1. a-InGaZnO4, Ga atom (bonded to 5 O; 3.69 Å from the defect) at an O vacancy (charge 0; the missing O was bonded to 1 In, 2 Ga and 1 Zn; nearest metals In at 1.6 Å, Zn at 2.0 Å, Ga at 2.3 Å, Ga at 2.5 Å and Ga at 2.8 Å): r2SCAN meta-GGA (remark: such values missed their lab check; a learned potential made the glass) quadrupole coupling C_Q of ⁷¹Ga -14.7 MHz, field-gradient asymmetry η 0.67